First-principles data

At the DFT (PBE) level, Li2Sb2Se3S (space group Pm) (remark: doubtful: the cell and its end members may not have kept one structure) shows an alloy formation enthalpy from the P21/m parent compounds LiSbS$_{2}$ and LiSbSe$_{2}$ of 10.53 meV/atom.